| formula | space group | case | theory | remark | Marcus capture barrier (hole capture at charge +1) [eV] |
|---|---|---|---|---|---|
| alpha-quartz SiO2 | P3221 | interstitial lithium complexed with a carbon atom occupying an oxygen lattice site, net spin moment: 1 μB for charge +2, 2 μB for charge +1, metastable defect configuration for charge +1 | hybrid DFT (HSE06) | one charge is never the lowest (negative U); the pair isn't bound at some charges; other motions may carry the capture; one vibration describes it poorly; from an extrapolated curve; such barriers missed their lab check, and real ones can be far lower | 0.12 |